Calculated properties

Compound; Symmetry; Method; Result
Mn₃MoNi₁₂; P4/mmm, #123; r2SCAN; theoretical band gap 0.0 eV
C₉H₈N₂O₇; Fdd2, #43; r2SCAN+rVV10; "energy above hull 323 meV/atom; cohesive energy 4.97 eV/atom; density 1.78 g/cm³"